Computed values

Calculations on HfTi2CN2 [#156] with GGA-PBEsol yield a lattice constant a of 3.082 Å and a lattice constant c of 7.485 Å.